Calculations on Pt3InSn5 [Imm2] (temperature: 1200) with PET-MAD, by classical dynamics yield a mean linear thermal expansion from 300 K to 1200 K in dynamics under a universal potential of 15.8 10⁻⁶/K.